DFT results

gaseous Pt(CO)3(py), name: tricarbonyl(pyridine)platinum by ωB97M-V//ωB97X-D3(BJ) => C 2p share of the extra electron's orbital in the fragmented anion 64 %, O 2p share of the extra electron's orbital in the fragmented anion 24 %, share of the extra electron's orbital in the fragmented anion that lies outside the free atoms' occupied shells 13 %, root-mean-square radius of the extra electron's orbital in the fragmented anion 2.4 Å